We ran r2SCAN meta-GGA on rhombohedral Ba2 H1 N1 [#166] and found that its effective hole mass parallel to the ab plane is 1.4 m₀ and its c-axis hole effective mass is 1.3 m₀.